Computed values

[Fe(C₂H₄NO₂)(OH)(H₂O)₃]⁺ in aqueous solution, octahedral, sextet, ligand bound by 1 amine N and 1 carboxyl O; ligand, in any protonation state: glycinate by B3LYP-D4/C-PCM with no outer waters -> Fe–O(carboxyl) bond length 2.023 Å, Fe–N(amine) distance 2.156 Å, Fe–OH distance 1.848 Å, shortest iron–water bond length 2.115 Å, longest Fe–water bond distance 2.138 Å
aqueous species Fe(C₃H₇NO₂)(OH)(H₂O)₄²⁺, octahedral, sextet, ligand bound by 1 carboxyl O, protonated at amine N; ligand, in any protonation state: L-alaninate by B3LYP-D4/C-PCM with no outer waters -> Fe–O(carboxyl) bond length 2.053 Å, Fe–OH distance 1.836 Å, shortest iron–water bond length 2.079 Å, longest Fe–water bond distance 2.126 Å